Crystal, Space group, Theory, Remark, in-plane Drude plasma frequency [eV]
CMgZr₂, R3̄m, r2SCAN, doubtful, 3.412